DFT results

formula & space group & system & functional & remark & IP [eV] \\
\hline
W2SeTe3 & Pmc21 & sheet, 2 layers & rVV10 & doubtful & 4.54 \\
GeSi$_{2}$(010) & P2$_{1}$/m & H-terminated 7.8 Å slab & HISS & - & 5.27 \\
Ni$_{4}$ZnO$_{5}$(001) & Immm & 14.6-Å-thick slab & DFT-r2SCAN & not the ground state & 4.43 \\
YGaN$_{2}$(11-20) & P3m1 & 3.5-Å-thick slab & DFT-PBEsol & - & 3.72 \\